Simulation summary

* amorphous gallium zinc oxide with an atomic Ga:Zn ratio of 2:1, O atom (bonded to 2 Ga and 1 Zn; 3.44 Å from the defect) at interstitial H (charge -1; as H on metal; nearest metals Ga at 1.6 Å, Zn at 1.9 Å, Ga at 3.0 Å, Ga at 3.3 Å and Ga at 3.6 Å): HSE06 on r²SCAN geometries (remark: such values missed their lab check; a learned potential made the glass; usually not the lowest form at this charge; includes a lasting rearrangement of the glass) ¹⁷O C_Q 5.35 MHz
* monoclinic zirconia, platinum at the zirconium position, total magnetic moment 2 μB for q = +2 and 1 μB for q = +1: HSE06 (remark: the same atoms are lower as another defect; such energies were too low in their lab check) E_em^vert (e⁻ capture, initial q = +2) 4.21 eV